First-principles data

| Crystal | System | Theory | Remark | ε(+2/+1) − E_VBM, a-In2O3 [eV] | ε(+1/0) − E_VBM, a-In2O3 [eV] |
|---|---|---|---|---|---|
| V_O with 2 La replacing 2 adjacent Hf near the a-HfO2/a-In2O3 interface | depth in a-HfO2 = 5.4 Å, relative to interface 1 | r²SCAN | one site in one model; a metastable level in HSE06; the same calculation in HSE06 missed its lab check | 0.80 | 0.07 |